Computed values

| Compound | Symmetry | Case | Method | ΔE vs. the undeformed cell [meV atom⁻¹] | Shear stress τ [GPa] |
|---|---|---|---|---|---|
| PbTe2 | #140 | +4.5% [110]/[001] shear strain | SevenNet-0 (machine-learned potential) | 3.288 | 0.692 |